We ran GGA-PBEsol on MgCdGe2As4 (I-4) and found that its lowest optical phonon at the zone centre (negative if imaginary) is 49.93 cm⁻¹.